First-principles data

rev-vdW-DF2 predicts that an ordered monolayer of the alcohol C8H18O (R-OH → RO* + H*, R = octyl, H* on a surface anion) on clean (001) surface of monoclinic ZrO$_{2}$ (molecules packed at 3.73 per nm², 1 to a cell) has a gauche defect count of the molecular tails of 0 per cell, an average number of bonds to the surface of 2 per molecule and a mean d(O_mol–Zr_surf) of 2.18 Å.
rev-vdW-DF2 predicts that an ordered monolayer of the phosphonic acid C11H25O4P (R-PO(OH)2 → RPO3H* + ½ H2, R = 11-hydroxyundecyl) on bare Ir(111) (3.93 molecules per nm², 1 per cell) has a gauche defect count of the molecular tails of 0 per cell, an average number of bonds to the surface of 2 per molecule and a mean d(O_mol–Ir_surf) of 2.17 Å.
rev-vdW-DF2 gives an ordered monolayer of the carboxylic acid C5H10O2 (R-COOH → RCOO* + H*, R = butyl, H* on a surface anion) on clean rutile SnO$_{2}$ (110) surface (molecules packed at 2.33 per nm², 1 to a cell) (remark: sensitive to the slab's thickness) a gauche defect count of the molecular tails of 0 per cell, an average number of bonds to the surface of 2 per molecule and a mean d(O_mol–Sn_surf) of 2.19 Å.
rev-vdW-DF2 predicts that an ordered monolayer of the alcohol C18H38O (R-OH → RO* + ½ H2, R = octadecyl) on bare Pt(111) (4.28 molecules per nm², 2 per cell) has a gauche defect count of the molecular tails of 0 per cell, an average number of bonds to the surface of 1 per molecule and a mean d(O_mol–Pt_surf) of 1.99 Å.
rev-vdW-DF2 gives an ordered monolayer of the carboxylic acid C12H25NO2 (R-COOH → RCOO* + ½ H2, R = 11-aminoundecyl) on pristine (111) facet of Rh (molecules packed at 4.02 per nm², 1 to a cell) a gauche defect count of the molecular tails of 0 per cell, an average number of bonds to the surface of 2 per molecule and a mean d(O_mol–Rh_surf) of 2.08 Å.
rev-vdW-DF2 gives an ordered monolayer of the alcohol C8H18O (R-OH → RO* + ½ H2, R = octyl) on pristine (100) facet of Cu (molecules packed at 3.94 per nm², 1 to a cell) a gauche defect count of the molecular tails of 0 per cell, an average number of bonds to the surface of 4 per molecule and a mean d(O_mol–Cu_surf) of 2.17 Å.